1. In4AlP4Sb in I-4m2, (100) surface, 8.4 Å film: GGA-PBEsol valence band maximum below the vacuum level 4.65 eV
2. K2HgTe2 (010) surface in C2/m, d_slab = 7.0 Å: r²SCAN+D3(BJ)-ATM surface energy σ 0.19 J m⁻²
3. Cd5Se4Te (100) surface in I-4, d_slab = 19.5 Å: HSE electron affinity (EA) 4.69 eV
4. Pb4Sn3Se2Te5 in Cm, neutral Te vacancy (site 5 of 5), 42-atom cell: HSE calculated HOMO-LUMO energy gap ΔE_HL 0.172 eV
5. Hf2TiN3 in P21/m, S incorporated on the N sublattice (next to 5 Hf and 1 Ti), sublattice concentration 1/12: MACE-MPA-0 (machine-learned potential) energy of substitution 2.56 eV
6. Sc6O3N2 in C2/m: SevenNet-l3i5 (machine-learned potential) incompressibility 165 GPa
7. Mg3PtAl3Ge2 in P-62m, Sb incorporated on the Ge sublattice, sublattice concentration 1/6: HSE DOS within ~0.4 eV of E_F 0.131 states/eV per atom
8. MnPt2Ag in P2/m: GGA-PBEsol DOS within ~0.4 eV of E_F 0.687 states/eV per atom, maximum spin magnetic moment on a single atom 3.404 Bohr magnetons
9. hexagonal zirconium(II) oxide (10-10) surface, d_slab = 12.1 Å: HISS calculated band gap E_g 0.00 eV
10. Ba2InTe4 (100) surface in P21/m, d_slab = 7.8 Å: DFT-LDA (remark: doubtful: it includes the strain energy of another functional's geometry) surface energy σ 0.41 J m⁻²
11. Nb4ZnSnC2 in P-6m2: N12 (remark: doubtful: it includes the strain energy of another functional's geometry) E_f -0.51 eV/atom
12. Ti2NbSi6 (001) surface in C222, d_slab = 19.7 Å: r²SCAN surface energy σ 2.06 J m⁻²
13. TaV5C4 (100) surface in C2/m, d_slab = 12.3 Å: GGA-PBEsol surface energy σ 2.63 J m⁻²
14. Bi2Ge3O9 in P63/m, Re substituting for Bi, 1 in 4: r²SCAN (remark: doubtful: two programs disagree under PBEsol) maximum spin magnetic moment on a single atom 1.165 Bohr magnetons
15. InAl3Sb4 (11-20) surface in R3m, d_slab = 6.6 Å: HSE calculated minimum direct band gap 0.780 eV
16. MgAg2GeSe4 (100) surface in I-4, d_slab = 11.9 Å: DFT-LDA electron affinity (EA) 5.18 eV